ZnBeTe2 [#122]
functional: HSE
hole Fermi surface complexity factor (HSE06): 2.1
HSE06 hole effective mass along the lightest direction: 0.43 m_0
HSE06 hole effective mass along the heaviest direction: 0.43 m_0
minimum vertical separation between the two highest valence bands near the VBM (HSE06): 0.00 eV
assured hole complexity factor calculated with the HSE06 hybrid functional: 2.1
assured m*_DOS,h (HSE06): 0.70 m_0

Ag2CdSnSeS3 [#8]
functional: HSE
hole Fermi surface complexity factor (HSE06): 2.1
HSE06 hole effective mass along the lightest direction: 0.30 m_0
HSE06 hole effective mass along the heaviest direction: 4.17 m_0
minimum vertical separation between the two highest valence bands near the VBM (HSE06): 0.03 eV
assured hole complexity factor calculated with the HSE06 hybrid functional: 2.1
assured m*_DOS,h (HSE06): 1.05 m_0

Al2GeS [#122]
functional: HSE
hole Fermi surface complexity factor (HSE06): 4.2
HSE06 hole effective mass along the lightest direction: 0.64 m_0
HSE06 hole effective mass along the heaviest direction: 0.72 m_0
minimum vertical separation between the two highest valence bands near the VBM (HSE06): 0.02 eV
assured hole complexity factor calculated with the HSE06 hybrid functional: 4.2
assured m*_DOS,h (HSE06): 1.60 m_0

GaOF [#92]
functional: HSE
hole Fermi surface complexity factor (HSE06): 1.2
HSE06 hole effective mass along the lightest direction: 2.58 m_0
HSE06 hole effective mass along the heaviest direction: 12.33 m_0
minimum vertical separation between the two highest valence bands near the VBM (HSE06): 0.05 eV
assured hole complexity factor calculated with the HSE06 hybrid functional: 1.2
assured m*_DOS,h (HSE06): 3.27 m_0